Simulation summary

## ZrN (Fm3̄m), stretched along [210], otherwise unconstrained
DFT-PBEsol results
true stress at 1% elongation: 3.95 GPa
true stress at 2.5% elongation: 9.49 GPa
true stress at 5% elongation: 17.6 GPa
true stress at 7.5% elongation: 24.1 GPa
true stress at 10% elongation: 29.1 GPa
true stress at 12.5% elongation: 32.3 GPa

## ZrB₂ (P6/mmm), Rh impurity, chemical potentials bounded by the elemental phases or spontaneous vacancy formation, competing compounds not considered
DFT-r2SCAN results
remark: not checked against measurements; may not be converged with the cell's size; this route is in doubt
activation energy for interstitial diffusion at equilibrium under Zr-rich conditions, referenced to the most stable site: 7.83 eV
activation energy for interstitial diffusion at equilibrium under B-rich conditions, referenced to the most stable site: 8.77 eV

## (101) surface of α-cristobalite SiO₂ with a single-silanol density of 4.9 nm⁻², etch step (*O)SiF3 + HBr(g) → *OH + SiBrF3(g) (HBr breaking the last Si-O back bond; once the site has reacted with 2 HF), 1.63 nm² surface cell
rev-vdW-DF2//r²SCAN+rVV10 results
remark: r2SCAN+rVV10 missed its lab check on barriers; a higher saddle may lie on the way; the saddle covers only a later part of the step
activation barrier relative to the adsorbed reactants: 1.30 eV

## Ga on In's site beside a vacancy of Se in free-standing monolayer InSe
rev-vdW-DF2 results
remark: a lower bound, as the guest's own compounds aren't counted; not checked against measurements
E_form (neutral, In-rich, solid Ga reservoir): 1.23 eV
E_form (neutral, Se-rich, solid Ga reservoir): 1.23 eV

## A-type La₂O₃, Co substitutional on La (CoLa), charge +3, spin 5/2, about Cs symmetry, nucleus: O with 1 Co at 1.83 Å and 3 La at 2.40 to 2.44 Å, 1.83 Å from the atom with the most spin
DFT-HSE06 results
remark: a lower, rearranged state exists
a_iso(¹⁷O): -13.7 MHz
A_dip(¹⁷O) (A∥ = A_iso + 2A_dip): -5.05 MHz
¹⁷O nuclear quadrupole coupling e²Qq/h: -3.57 MHz
η: 0.00
spin-up minus spin-down electron count in the atom's Voronoi cell: 0.339 electrons
s contribution to the site's PAW-sphere spin magnetisation: 0.010 electrons

## bare monoclinic HfO2(-111), reaction Sn(NMe2)4 → Sn(NMe2)3* + NMe2* (dissociative adsorption), 1.31 nm² cell
r²SCAN+rVV10 results
d(Sn-O) of the new bond, product: 1.98 angstrom
d(N-Hf) of the new bond, product: 2.13 angstrom

## AlAs (F-43m), recoiling Al atom, bonded to 4 As, 144-atom cell at 0 K, kicked along [-1 0.15 0.55], 46° from pointing at a bonded neighbour, on a line that passes 1.1 Å from the As atom 4.6 Å ahead, one trajectory after a recoil of 29.7 eV
r²SCAN molecular dynamics results
ΔE_pot at 3.88 fs (relative to the pristine crystal): 1.40 eV
ΔE_pot at 5.47 fs (relative to the pristine crystal): 2.59 eV
ΔE_pot at 7.1 fs (relative to the pristine crystal): 3.89 eV
ΔE_pot at 11.33 fs (relative to the pristine crystal): 5.67 eV
ΔE_pot at 16.56 fs (relative to the pristine crystal): 6.04 eV
ΔE_pot at 24.2 fs (relative to the pristine crystal): 14.76 eV

## RhAl (Pm3̄m), Sb substitutional on Rh (SbRh)
PBEsol on r²SCAN geometries results
remark: not checked against measurements; may not be converged with the cell's size
dissolution energy of Sb with elemental bulk Sb and Rh as reference states: 5.19 eV

## ordered Hf₀.₅Zr₀.₅O₂ (Pc), Sc–Ta complex (ScHf–TaHf), chemically ordered alloy, most stable configuration at every charge state
DFT-HSE06 results
remark: not checked against measurements
hydrostatic strain-induced shift in formation energy for charge state q = 0 at ΔV/V = -1.5%: -68 meV
hydrostatic strain-induced shift in formation energy for charge state q = 0 at ΔV/V = +1.5%: 58 meV
change in defect formation energy at -2% biaxial strain in the (001) plane for charge state 0: -152 meV
change in defect formation energy at +2% biaxial strain in the (001) plane for charge state 0: 68 meV
ΔEf (q = 0) at -1% strain under uniaxial stress along [100]: -15 meV
ΔEf (q = 0) at +1% strain under uniaxial stress along [100]: 7 meV

## cuprite (Cu₂O), Mg substitutional on Cu (MgCu), total spin moment of 1 μB in the 0 charge state and 0 μB in the -1 charge state, with a metastable structure in the -1 charge state
DD-r²SCAN results
remark: it has rearranged away from the named sites; such values missed their lab check
vertical optical ionization energy, electron to the conduction band, initial charge state -1: 0.12 eV
vertical emission energy for radiative hole capture at charge state -1: 2.02 eV

## non-crystalline In–Ga–Zn oxide with [In]:[Ga]:[Zn] = 3:2:1, Ga atom (bonded to 4 O at 1.82 to 1.85 Å), defect-free, melt-quenched sample 5
DFT-r2SCAN results
remark: such values missed their lab check; a learned potential made the glass
⁷¹Ga QCC (C_Q): -7.5 MHz
quadrupole asymmetry parameter η: 0.55

## Pd adatom on Al(100)
r²SCAN+rVV10 results
shortest adatom–Al bond length at the saddle point of the hop with the lowest activation energy: 2.32 angstrom
adatom z coordinate at the saddle point of the easiest hop, with the clean surface's topmost atom at z = 0: 1.63 angstrom
absolute value of the Hirshfeld-projected spin moment on the adatom, easiest-hop TS: 0.00 μ_B

## Hf on W's site in amorphous Ta40W35Si25, mean over sites
RPBE on r²SCAN geometries results
remark: not checked against measurements; a learned potential made the glass; only 1 site gave a value; sites were chosen for an easy hop of the host's atom
dopant–vacancy pair binding energy, adjacent W vacancy, positive if attractive: -0.25 eV
activation barrier for a jump into an adjacent vacant W site: 1.78 eV
relative activation energy for vacancy hopping vs W (barrier difference less binding): -0.56 eV

## the aqueous oxidation of the Ge-Ge bond of GeH2(OH)-GeH3 (a cluster model of germanium) by H2O2 with HF, 3 further explicit waters, etchant at 1 mol/L, its parts already together, multistep oxidation
ωB97M-V/SMD//B3LYP-D4 results
remark: this method missed its lab check; the change with temperature is unreliable; probably too high, as this functional overestimates saddles with a long O-O bond; ωB97M-V's barriers for Ge and SiGe are far above those from measured etch rates
Gibbs free energy barrier at 80 °C (largest rise from the reactants or any preceding minimum): 132.7 kJ/mol
log10 of the per-bond transition state theory rate in s⁻¹ at 80 °C with 1 M preformed etchant complex: -6.8

## amorphous indium gallium oxide with an atomic In:Ga ratio of 1:2, O atom (bonded to 4 In at 2.10 to 2.50 Å), defect-free, melt-quenched sample 6
HSE06 on r²SCAN geometries results
remark: such values missed their lab check; a learned potential made the glass
C_Q (e²qQ/h) of ¹⁷O: 3.33 MHz

## amorphous indium gallium oxide with an atomic In:Ga ratio of 2:1, O atom (bonded to 2 In and 1 Ga; 3.10 Å from the defect) at an O vacancy holding one H (charge +1; as H on metal; the missing O was bonded to 1 In and 2 Ga; nearest metals Ga at 1.8 Å, Ga at 2.0 Å, In at 2.6 Å, In at 3.3 Å and In at 3.3 Å)
HSE06 on r²SCAN geometries results
remark: such values missed their lab check; a learned potential made the glass
C_Q (e²qQ/h) of ¹⁷O: 5.49 MHz

## α-Al₂O₃ (R3̄c), C–Mg complex (CAl–MgAl), charge +3, spin 3/2, about C1 symmetry, nucleus: O with 4 Al at 1.88 to 2.07 Å, 4.59 Å from the atom with the most spin
DD-PBE0 on HSE06 geometries results
remark: the ground state is unsure
a_iso(¹⁷O): -12.3 MHz
A_dip(¹⁷O) (A∥ = A_iso + 2A_dip): -12.7 MHz
¹⁷O nuclear quadrupole coupling e²Qq/h: -2.08 MHz
spin-up minus spin-down electron count in the atom's Voronoi cell: 0.220 electrons

## gaseous hmds, name: bis(trimethylsilyl)aminyl radical
binary-encounter-Bethe (BEB) theory on G0W0 levels//ωB97X-D3(BJ) results
remark: this method missed its lab check
maximum of the total ionization cross section σ_ion(E) for electron collisions: 28.3 Å²

## non-crystalline In–Ga–Zn oxide with [In]:[Ga]:[Zn] = 1:1:4, O atom (bonded to 1 Ga and 3 Zn at 1.90 to 2.25 Å), defect-free, melt-quenched sample 5
DFT-r2SCAN results
remark: such values missed their lab check; a learned potential made the glass; the sign means little, as η is near 1
C_Q (e²qQ/h) of ¹⁷O: -2.91 MHz
quadrupole asymmetry parameter η: 0.98

## beta-Ga₂O₃ (C2/m), C at an interstitial site (Cᵢ), charge +1, spin 1/2, about C1 symmetry, nucleus: Ga with 6 O at 1.92 to 2.07 Å, 2.68 Å from the atom with the most spin
r²SCAN on HSE06 geometries results
remark: this charge is never the stable one
nuclear quadrupole coupling constant (NQCC) of gallium-69: -13.2 MHz
spin-up minus spin-down electron count in the atom's Voronoi cell: 0.013 electrons

## Sc at the Σ11 symmetric tilt grain boundary of bcc Mo with boundary plane (332) and tilt axis [11̄0], Mo substitutional site, 0.7 Å off the boundary plane, 1 solute/0.93 nm²
DFT-r2SCAN results
remark: this method missed its lab check
segregation energy ΔE_seg from a bulk Mo substitutional site (negative if bound): 0.69 eV

## (0001) face of beta-Si₃N₄ bearing 6.0 fluorine atoms and 6.0 NH groups per square nanometer, etch step (*N)SiF3 + COF2(g) → *N(COF) + SiF4(g) (COF2 breaking the last Si-N back bond; once the site has reacted with 2 HF), 1.50 nm² surface cell
transition-state theory on RPBE//r²SCAN+rVV10 results
remark: r2SCAN+rVV10 missed its lab check on barriers
log10 of the rate of passage through the TS in s⁻¹ per free site from the gas-phase reactant at 1 Torr and 25 °C: -49.5
log10 of the rate of passage through the TS in s⁻¹ per free site from the gas-phase reactant at 1 Torr and 250 °C: -28.2
log10 of the rate of passage through the TS in s⁻¹ per free site from the gas-phase reactant at 1 Torr and 600 °C: -16.6

## amorphous indium zinc oxide with an atomic In:Zn ratio of 5:1, H atom (neighbours In at 1.86 Å (which has 4 O), In at 2.17 Å (4 O), In at 2.43 Å (4 O); nearest O at 2.88 and 3.04 Å) at an O vacancy holding one H (charge 0; as H on metal; the missing O was bonded to 3 In; nearest metals In at 2.1 Å, In at 2.1 Å, In at 2.2 Å, In at 3.1 Å and Zn at 3.5 Å)
HSE06 on r²SCAN geometries results
remark: not checked against measurements; a learned potential made the glass; the structure isn't a minimum in HSE06; it may ionize in a larger cell; this form is never the stable one in HSE06
¹H isotropic hyperfine coupling constant: 34.9 MHz
principal hyperfine parameter Aii of ¹H (smallest in magnitude): 31.0 MHz
principal value of A(¹H) with the second-largest magnitude: 31.6 MHz
principal value of A(¹H) with the largest magnitude: 42.1 MHz

## w-AlN, B–S complex (BAl–SN), charge 0, spin 1/2, about Cs symmetry, nucleus: N with 1 B at 1.60 Å and 3 Al at 1.90 to 1.93 Å, 1.6 Å from the atom with the most spin, mean of 2 alike
r²SCAN on HSE06 geometries results
remark: this charge is never the stable one
¹⁴N nuclear quadrupole coupling constant: 1.60 MHz
spin-up minus spin-down electron count in the atom's Voronoi cell: 0.040 electrons

## Pt₂Al₃ (P3̄m1), freestanding [101̄0]-oriented nanowire, 0.44 nm in diameter,, 7 atoms per unit cell, composition Al₄Pt₃
RPBE on rescaled r²SCAN geometries results
remark: partly reconstructed from the ideal cut
broadened density of states at the Fermi level (EF in the band gap): 0.0255 states/(eV atom)

## a Si dangling bond (backed by one Ge, one O and one Si) near the interface of HfO2/SiO2 on Si0.75Ge0.25(001) strained to Si, 0.6 Å into the Si0.75Ge0.25 from interface 1, the upper (001) face of Si0.75Ge0.25 against SiO2, total charge +1, reaction: Si-H → bare Si + H on a nearby anion
DFT-r2SCAN results
remark: one path at one site in one model; the same calculation in HSE06 missed its lab check
E_‡ relative to the neutral passivated site and a separate hole at the Si₀.₇₅Ge₀.₂₅ VBM: 2.47 eV

## bixbyite In2O3 (Ia-3), N on O's site next to Zn on In's site, charge -1, spin 1/2, on the In site with 6 O at a mean 2.19 Å, about C1 symmetry, nucleus: In with 1 N at 2.16 Å and 5 O at 2.18 to 2.24 Å, 2.16 Å from the atom with the most spin
PBEsol on HSE06 geometries results
spin-up minus spin-down electron count in the atom's Voronoi cell: -0.003 electrons

## B in place of Si at the coincidence heterointerface of tetragonal MoSi₂(110) and O-terminated trigonal α-quartz SiO₂(0001), 1 solute per 1.59 nm², 9:7 surface unit cell match, twist angle 19°, SiO₂ strain 4.4% and 4%
DFT-r2SCAN results
remark: not checked against measurements; an idealized interface, with no sites tried inside the SiO2; the partner has distorted; the solute relaxes over 1 Å off that site
solute binding energy at the most stable site relative to a substitutional site in bulk MoSi₂, negative if bound: -1.24 eV

## reaction Ir(hfac)(CO)2* + O* → Ir(hfac)(CO)* + CO2* on Ir(211), hfac: hexafluoroacetylacetonate
harmonic transition-state theory on RPBE//rev-vdW-DF2 results
remark: only an estimate, as no saddle converged
common logarithm of the rate constant of the forward reaction in s⁻¹ per site, at 200 °C and unit coverages: -7.1
common logarithm of the rate constant of the forward reaction in s⁻¹ per site, at 300 °C and unit coverages: -3.5
common logarithm of the rate constant of the forward reaction in s⁻¹ per site, at 400 °C and unit coverages: -1.1
common logarithm of the rate constant of the back reaction in s⁻¹ per site, at 300 °C and unit coverages: 1.3

## copper substituted on an Si site at the coincidence interface of Pnma NiSi(010) with Ta-terminated TaN(0001) in the WC structure, 1 solute per 1.42 nm², 5:19 surface unit cell match, twist angle 7.4°, TaN strain 3.5% and -3%
DFT-PBEsol results
remark: not checked against measurements; an idealized interface, with no sites tried inside the TaN
solute binding energy at the most stable site relative to a substitutional site in bulk NiSi, negative if bound: -0.90 eV

## sulfur substituted for copper at the (101)[010] symmetrical tilt grain boundary in theta-CuAl₂, 1 solute atom per 0.92 nm²
DFT-r2SCAN results
remark: not checked against measurements; a lower structure of the clean boundary exists
free-surface segregation energy from its most stable form, off the lattice sites beside an empty Cu site, in bulk CuAl2 (negative if bound) (solute left where the cleavage finds it): -2.07 eV

## pristine Pt(111), C atom (in C5H5Co; bonded to H, 2 C and Co; one of 5 alike) of the adsorbed product of the step Co(C5H5)(CO)* → Co(C5H5)* + CO* (earlier: CoCp(CO)2 dissociates at its bond to CO), surface concentration Γ = 0.94 nm⁻²
RPBE ΔSCF on r²SCAN+rVV10 geometries results
remark: not checked against measurements; the program warned about the relaxation's electronic state; the product may have lower forms
core-level C 1s binding-energy shift (relative to C bonded to H, 2 C and Co in gaseous CoCp(CO)2, after adding the adsorbate-free surface's work function): -1.33 eV